First-principles data

Formula; Symmetry; System; Method; Result; measured
ZrNiGe₂Si₂; F222; -; PBE; density of states within about 0.2 eV of the Fermi level 0.585 states/eV per atom; -
hcp Zn; -; uniaxial [0001] strain of +2%; PBE; "density of states within about 0.2 eV of the Fermi level 0.193 states/eV per atom; uniaxial stress, positive in tension 2.317 GPa"; -
body-centered cubic Ta; -; -; PBE; "density of states within about 0.2 eV of the Fermi level 1.354 states/eV per atom; mean Fermi velocity 5.860 10⁵ m/s; shear modulus (Hill average) 66.54 GPa; Young's modulus (Hill average) 179.2 GPa; elastic constant C11 263.9 GPa; elastic constant C12 160.7 GPa"; shear modulus 68.9 GPa (fiber), Young's modulus 186 GPa (bulk), C11 260.9 GPa (single crystal, 300 K, adiabatic), C12 157 GPa (bcc, single crystal, 300 K, adiabatic)
WC-type VN; -; uniaxial [11̄00] strain of +3%; RPBE; density of states within about 0.2 eV of the Fermi level 0.160 states/eV per atom; -
RuIr; P6̄m2; (0001) in-plane biaxial strain of -3%; rev-vdW-DF2; "density of states within about 0.2 eV of the Fermi level 0.918 states/eV per atom; mean Fermi velocity 5.786 10⁵ m/s; energy relative to the unstrained cell 64.96 meV/atom; mean in-plane stress, positive in tension -26.59 GPa"; -
AuCu3-type ScPd₃; -; -; SCAN; "density of states within about 0.2 eV of the Fermi level 0.602 states/eV per atom; mean Fermi velocity 3.998 10⁵ m/s"; -
Zr₃Mo₃GaSn; R3; -; vdW-DF-cx; density of states within about 0.2 eV of the Fermi level 1.112 states/eV per atom; -
Ga3Al2N2As3; R3m; -2.25% uniaxial strain along [0001]; PBE+D3(BJ); density of states within about 0.2 eV of the Fermi level 0.080 states/eV per atom; -
Au; -; -; AM05; "density of states within about 0.2 eV of the Fermi level 0.282 states/eV per atom; mean Fermi velocity 13.40 10⁵ m/s; shear modulus (Hill average) 24.78 GPa; Young's modulus (Hill average) 70.96 GPa; elastic constant C11 191.8 GPa; elastic constant C12 164.6 GPa"; shear modulus 28.5 GPa (fcc), Young's modulus 80 GPa (fcc, 298 K), C11 192.44 GPa (single crystal, 296.5 K), C12 157 GPa (fcc)
SiC; P6₃/mmc; -; LDA; density of states within about 0.2 eV of the Fermi level 0.110 states/eV per atom; -
Pt₂BeGa; Fm3̄m; -; r²SCAN; "density of states within about 0.2 eV of the Fermi level 0.429 states/eV per atom; mean Fermi velocity 7.767 10⁵ m/s"; -
Sn2CSi; R3m; -; r²SCAN; "density of states within about 0.2 eV of the Fermi level 0.177 states/eV per atom; mean Fermi velocity 3.962 10⁵ m/s"; -
IrMoS₄; -; 2D sheet; PBEsol; "density of states within about 0.2 eV of the Fermi level 0.374 states/eV per atom; spin polarisation near the Fermi level 48.98 %; largest spin moment on one atom 0.745 μB"; -
TaNbN₂; P6̄m2; (0001) in-plane biaxial strain of -2.4%; PBE; "density of states within about 0.2 eV of the Fermi level 0.059 states/eV per atom; energy relative to the unstrained cell 31.57 meV/atom; mean in-plane stress, positive in tension -19.71 GPa"; -
Mg₄CuO₅; I4/mmm; -; r²SCAN; density of states within about 0.2 eV of the Fermi level 0.298 states/eV per atom; -
Li2AuPtCd4; R3m; -; LDA; density of states within about 0.2 eV of the Fermi level 0.289 states/eV per atom; -